La5Bi4S (space group Immm) by r2SCAN+rVV10 => interband contribution to ε2 at 0.5 eV 6.2, interband contribution to ε2 at 0.75 eV 2.5, interband contribution to ε2 at 1 eV 2.5, interband contribution to ε2 at 1.25 eV 6.3, interband contribution to ε2 at 1.5 eV 8.6, interband contribution to ε2 at 2 eV 9.3
KBaPuO4 (space group I4mm) by r2SCAN shifted to the HSE06 gap => ordinary index no at 589 nm (E ⊥ c) 1.97, index of refraction for c-polarized light (589 nm) 2.04
Al4Ga4Mg5 (space group I4/m) by DFT-r2SCAN => mean atomic volume 18.7 Å3/atom
Bi2Ir2Y7 (space group Imm2) by DFT-r2SCAN => ⟨q_Bader⟩(Y) 1.45 e, ⟨q_Bader⟩(Ir) -3.14 e, ⟨q_Bader⟩(Bi) -1.93 e
P2PdTa (space group Pnma) by DFT-r2SCAN => ⟨q_Bader⟩(Ta) 1.58 e, ⟨q_Bader⟩(Pd) -0.13 e, ⟨q_Bader⟩(P) -0.72 e
Ca2Pd4AlGe3 (space group P-4m2) by DFT-r2SCAN => closest Pd–Ge contact distance 2.47 Å, closest Pd–Al contact distance 2.54 Å, closest Ca–Pd contact distance 3.22 Å
Cu4Pd8Y (space group I4/mmm) by DFT-r2SCAN => g(EF) 0.41 per eV per atom
CsCmSiS4 (space group Pnma) by r2SCAN+rVV10 => E_form -1.64 eV/atom